With r2SCAN+D3(BJ), we obtain for zirconium diselenide in P-3m1 (at 3 GPa) a lattice constant a of 3.729 Å, a lattice constant c of 5.908 Å, a density of 5.815 g/cm³, a mean distance to the nearest neighbour of 2.668 Å and a mean distance from the Zr site to its 6 nearest neighbours of 2.668 Å. Measurements on ZrSe2 (hexagonal, P-3m1) at ambient pressure find a = 3.798, c = 6.192 Å and a density of 5.48 g/cm³. With PBEsol, we obtain for GaIn3N7Sc3 in R3m (+1.5% biaxial strain in the (0001) plane) a lattice constant a of 3.248 Å, a lattice constant c of 54.22 Å, a density of 6.509 g/cm³, a mean distance to the nearest neighbour of 2.259 Å, a shortest distance from Ga to its first shell of neighbours of 2.201 Å and a longest distance from Ga to its first shell of neighbours of 2.204 Å.